We ran r²SCAN on TaCo2Ru (P4/mmm, #123) and found that its average volume of tantalum atoms by Bader partitioning is 12.6 Å³, its average volume of cobalt atoms by Bader partitioning is 11.9 Å³ and its average volume of ruthenium atoms by Bader partitioning is 16.0 Å³.
We ran r²SCAN on FeCu4Al5 (P4/mmm, #123) and found that its average volume of iron atoms by Bader partitioning is 19.2 Å³, its average volume of copper atoms by Bader partitioning is 17.7 Å³ and its average volume of aluminum atoms by Bader partitioning is 7.3 Å³.